Compound; Symmetry; Theory; g(E_F) [per eV per atom]
Ta; P-421m; r²SCAN; 0.69